Computed values

When interstitial Os in diamond cubic Si in Fd-3m (in its lowest form at each charge) is calculated with r2SCAN, the isotropic principal value of the elastic dipole (positive if it expands the crystal) (charge -1, Fermi level at the valence band top) is -1.0 eV.

We ran RPBE on a H interstitial defect in nickel (at the lowest point of the migration energy curve) (remark: this method missed its lab check) and found that its isotropic principal value of the elastic dipole (positive if it expands the crystal) is 2.5 eV.

When a Co interstitial defect in zinc blende Si0.5Ge0.5 (ordered alloy, lowest-energy configuration for each charge state) is calculated with DD-r2SCAN (remark: the spin is unsure; not checked against measurements), the isotropic principal value of the elastic dipole (positive if it expands the crystal) (charge 0) is 2.6 eV.

We ran RPBE on Au incorporated on the Ni sublattice in B2 nickel monoaluminide in #221 (remark: not checked against measurements) and found that its isotropic principal value of the elastic dipole (positive if it expands the crystal) is 8.4 eV.